Computed values

We ran DFT (PBEsol) on a neutral palladium-on-platinum antisite (next to 5 Ge, 2 Pd, 2 Pt and 1 Si) in Pd3Pt5Si2Ge6 (Pm, monoclinic) (32-atom supercell, referenced to the pure elements) and found that its ΔEf is 0.05 eV. When a neutral phosphorus-on-nickel antisite in La2Ir3NiP4 (P-4m2, tetragonal) (40-atom supercell, referenced to the pure elements) is calculated with DFT (PBEsol), the ΔEf is 0.47 eV. When a neutral indium-on-vanadium antisite in V2Ru3In (P4/mmm, tetragonal) (24-atom supercell, referenced to the pure elements) is calculated with MACE-MPA-0 (machine-learned potential), the ΔEf is 1.23 eV. We ran vdW-DF3-opt2 on a neutral H interstitial in YB (Cmcm) (36-atom cell, B-rich) (remark: doubtful: it includes the strain energy of another functional's geometry) and found that its ΔEf is -0.88 eV. We ran HSE06+D3(BJ) on a neutral sulfur vacancy (4-fold site) in CaSn2S5 (Pmmn, orthorhombic) (32-atom supercell, referenced to the pure elements) (remark: doubtful: it includes the strain energy of another functional's geometry) and found that its ΔEf is 2.33 eV. When a neutral ruthenium-on-iridium antisite (next to 6 La and 1 Ru) in La6RuIr2Rh (R3, rhombohedral) (30-atom supercell, referenced to the pure elements) is calculated with MACE-MPA-0 (machine-learned potential), the ΔEf is 1.18 eV. We ran WC on a neutral F vacancy (site 2 of 2) in Rb2PdAgF6 (I4/mmm) (30-atom cell, from the pure elements) (remark: doubtful: it includes the strain energy of another functional's geometry) and found that its ΔEf is 2.87 eV. When a neutral lanthanum vacancy (next to 3 P and 3 S) in La8P4S3 (C2/m, monoclinic) (30-atom supercell, referenced to the pure elements) is calculated with r2SCAN meta-GGA, the ΔEf is 4.25 eV. When a neutral fluorine vacancy in CsAgPbF6 (P312, trigonal) (27-atom supercell, referenced to the pure elements) is calculated with DFT (PBEsol), the ΔEf is 2.56 eV. We ran HSE06 hybrid DFT on a neutral rhodium-on-molybdenum antisite (site 1 of 2) in Mo2IrRh (Pmm2, orthorhombic) (32-atom supercell, referenced to the pure elements) (remark: doubtful: it includes the strain energy of another functional's geometry) and found that its ΔEf is -0.30 eV. We ran MACE-MPA-0 (machine-learned potential) on a neutral boron vacancy (next to 2 B, 4 Fe and 4 Ni) in FeNi3B2 (C2, monoclinic) (36-atom supercell, referenced to the pure elements) and found that its ΔEf is 1.16 eV. We ran MACE-MPA-0 (machine-learned potential) on a neutral zirconium vacancy in Li2MnZrSe4 (P2/m, monoclinic) (32-atom supercell, referenced to the pure elements) (remark: not the ground state) and found that its ΔEf is 4.03 eV. We ran r2SCAN meta-GGA on a neutral nickel vacancy (next to 12 Ni) in FeNi7 (I4/mmm, tetragonal) (Ni-rich limit, 32-atom supercell) (remark: doubtful: it includes the strain energy of another functional's geometry) and found that its ΔEf is 1.48 eV. We ran r2SCAN+rVV10 on a neutral germanium vacancy (3-fold site) in Ge2SbS3 (P-1, triclinic) (36-atom supercell, referenced to the pure elements) and found that its ΔEf is 0.82 eV. We ran r2SCAN meta-GGA on a neutral nickel-on-zirconium antisite in HfZrNi4 (F-43m, cubic) (24-atom supercell, referenced to the pure elements) and found that its ΔEf is -0.22 eV. When a neutral selenium vacancy (next to 3 Bi) in BiGaSe3 (P-1, triclinic) (30-atom supercell, referenced to the pure elements) is calculated with SevenNet-0+D3(BJ) (machine-learned potential), the ΔEf is 1.07 eV. When a neutral niobium vacancy in Nb2V3Al (R-3m, rhombohedral) (24-atom supercell, referenced to the pure elements) is calculated with DFT (PBEsol), the ΔEf is 4.28 eV. We ran PET-OMat-S (machine-learned potential) on a neutral Cu vacancy in MnNiCu2 (P4/mmm) (32-atom cell, from the pure elements) and found that its ΔEf is 1.31 eV. We ran r2SCAN meta-GGA on the neutral aluminum self-interstitial in CaCuAl (I4/mmm, tetragonal) (30-atom supercell, referenced to the pure elements) and found that its ΔEf is 0.94 eV. When a neutral barium vacancy (4-fold site) in Ba3AuGa (Fmmm, orthorhombic) (30-atom supercell, referenced to the pure elements) is calculated with HSE06 hybrid DFT (remark: doubtful: it includes the strain energy of another functional's geometry), the ΔEf is 1.00 eV. When a neutral magnesium vacancy in BaMg2MnSe4 (Cmcm, orthorhombic) (32-atom supercell, referenced to the pure elements) is calculated with HSE06 hybrid DFT (remark: doubtful: it includes the strain energy of another functional's geometry), the ΔEf is 4.64 eV. We ran r2SCAN+rVV10 on a neutral hydrogen interstitial defect in SrAcFeO4 (I4mm, tetragonal) (35-atom supercell, referenced to the pure elements) (remark: doubtful: it includes the strain energy of another functional's geometry) and found that its ΔEf is 0.57 eV. We ran SevenNet-l3i5 (machine-learned potential) on a neutral palladium-on-tin antisite (site 3 of 3) in Sr2Pd3InSn4 (P-4m2, tetragonal) (30-atom supercell, referenced to the pure elements) and found that its ΔEf is 0.21 eV. We ran r2SCAN+D3(BJ)-ATM on a neutral sodium-on-barium antisite in NaBa4B3N6 (Im-3m, cubic) (28-atom supercell, referenced to the pure elements) and found that its ΔEf is 3.40 eV.